Simulation summary

Formula	Symmetry	Method	Magnetic moment per atom [μ_B/atom]
SrFe2P2	I4/mmm	r²SCAN	0.00